## MnTe (manganese monotelluride) in P63/mmc
GGA-PBEsol results
mean Fermi velocity ⟨vF⟩: 3.341 10⁵ m/s
maximum local spin moment: 3.744 μB
lab value: ordered moment 5 μB (NiAs type, for Mn)

## Se in C2/m, at 1 GPa
PBE+D3 results
mean Fermi velocity ⟨vF⟩: 6.241 10⁵ m/s

## hcp elemental cadmium in P63/mmc, -4.5% biaxial strain in (10-10), no Poisson relaxation
GGA-PBEsol results
remark: doubtful
mean Fermi velocity ⟨vF⟩: 13.44 10⁵ m/s
energy relative to the unstrained structure: 48.37 meV per atom

## Mg2Pb (dimagnesium plumbide) in P-3m1
GGA-PBEsol results
remark: doubtful
mean Fermi velocity ⟨vF⟩: 10.01 10⁵ m/s

## hcp nickel
GGA-PBE results
remark: doubtful
mean Fermi velocity ⟨vF⟩: 1.953 10⁵ m/s

## titanium tungsten nitride TiWN2 in P-6m2, (0001) biaxial strain, ε = +2%
r²SCAN results
mean Fermi velocity ⟨vF⟩: 2.806 10⁵ m/s

## PdInSn intermetallic in Amm2, same cell size and shape as CuInSn
GGA-PBE results
mean Fermi velocity ⟨vF⟩: 8.194 10⁵ m/s

## α-titanium
revPBE results
remark: doubtful
mean Fermi velocity ⟨vF⟩: 2.506 10⁵ m/s

## Mg2TlIn intermetallic in F-43m
GGA-PBE results
remark: doubtful
mean Fermi velocity ⟨vF⟩: 9.707 10⁵ m/s

## mercury indium oxide HgInO2 in P4mm
r2SCAN+D4 results
remark: doubtful
mean Fermi velocity ⟨vF⟩: 4.644 10⁵ m/s

## SnSb (tin antimonide) in P4/mmm, uniaxial [110] strain of +1.5%, laterally clamped
GGA-PBE results
remark: doubtful
mean Fermi velocity ⟨vF⟩: 11.29 10⁵ m/s
energy relative to the unstrained structure: 1.609 meV per atom

## L12 Al3Lu in Pm-3m, (001) biaxial strain, ε = -1%
WC results
remark: doubtful
mean Fermi velocity ⟨vF⟩: 7.345 10⁵ m/s

## NiPt in P-6m2, on the lattice of NiAg
GGA-PBEsol results
remark: doubtful
mean Fermi velocity ⟨vF⟩: 2.393 10⁵ m/s

## barium platinum antimonide BaPtSb in P-6m2
WC results
remark: doubtful
mean Fermi velocity ⟨vF⟩: 4.233 10⁵ m/s

## ordered W0.25Mo0.75 in P4/mmm
PW91 results
remark: doubtful
mean Fermi velocity ⟨vF⟩: 6.039 10⁵ m/s

## AgAuCuBi intermetallic in P3m1
GGA-PBEsol results
remark: doubtful
mean Fermi velocity ⟨vF⟩: 8.788 10⁵ m/s

## NiAgAl2 intermetallic in R3m
GGA-PBE results
mean Fermi velocity ⟨vF⟩: 5.667 10⁵ m/s
direction-averaged Drude plasma frequency: 6.074 eV
ωp (basal plane): 5.972 eV
c-axis Drude plasma frequency: 6.272 eV
orientationally averaged ρλ figure of merit: 9.614 10⁻¹⁶ Ω m²
in-plane ρ0 × λ (⊥ c): 8.990 10⁻¹⁶ Ω m²

## 1T-palladium ditelluride
rev-vdW-DF2 results
remark: doubtful
mean Fermi velocity ⟨vF⟩: 6.168 10⁵ m/s
c-axis resistivity–mean free path product: 14.55 10⁻¹⁶ Ω m²

## hcp elemental gadolinium
PBEsol+SOC results
mean Fermi velocity ⟨vF⟩: 1.475 10⁵ m/s
maximum local spin moment: 6.981 μB
lab value: ordered moment 6.44 μB (single crystal, for Gd, local 4f moment by spin density integration, below saturation at unstated measurement temperature, excludes conduction electron polarization, polarized neutron diffraction)

## Mg2PdZn intermetallic in P4/mmm, -0.5% uniaxial deformation along [001]
GGA-PBE results
remark: doubtful
mean Fermi velocity ⟨vF⟩: 9.707 10⁵ m/s

## AuCu3-type In3Y in Pm-3m
WC results
remark: doubtful
mean Fermi velocity ⟨vF⟩: 6.450 10⁵ m/s

## europium zinc telluride EuZnTe2 in R-3m
LDA (VWN) results
mean Fermi velocity ⟨vF⟩: 1.331 10⁵ m/s
maximum local spin moment: 6.769 μB

## HfTe2 (hafnium(IV) telluride) in P-3m1
LDA results
remark: doubtful
mean Fermi velocity ⟨vF⟩: 4.663 10⁵ m/s

## AgTe2Se in I4/mmm, -4.5% uniaxial deformation along [001]
LDA results
mean Fermi velocity ⟨vF⟩: 7.453 10⁵ m/s
uniaxial stress σ (positive in tension): -5.269 GPa

## CsCl-type lithium auride in Pm-3m, sheared by +1.5% between the [001] and [110] axes
GGA-PBE results
remark: doubtful
mean Fermi velocity ⟨vF⟩: 8.856 10⁵ m/s

## TaIr2Ag intermetallic in Fm-3m
GGA-PBE results
mean Fermi velocity ⟨vF⟩: 4.252 10⁵ m/s

## CuTa intermetallic in Cmcm
GGA-PBE results
remark: doubtful
mean Fermi velocity ⟨vF⟩: 3.415 10⁵ m/s

## TaSiCSn in Pmm2, -1% uniaxial deformation along [001]
GGA-PBEsol results
remark: doubtful
mean Fermi velocity ⟨vF⟩: 2.997 10⁵ m/s

## ordered W0.5Mo0.5N in Pmm2, uniaxial [100] strain of +2%, laterally clamped
r²SCAN results
mean Fermi velocity ⟨vF⟩: 5.253 10⁵ m/s
energy relative to the unstrained structure: 7.821 meV per atom
uniaxial stress σ (positive in tension): 12.35 GPa

## Ag2CuSn intermetallic in P3m1, external pressure of 2.5 GPa
GGA-PBE results
remark: doubtful
mean Fermi velocity ⟨vF⟩: 9.741 10⁵ m/s

## WGe in Pmma
r²SCAN results
remark: doubtful
mean Fermi velocity ⟨vF⟩: 4.212 10⁵ m/s

## CaS3 in Pmm2
GGA-PBE results
mean Fermi velocity ⟨vF⟩: 12.95 10⁵ m/s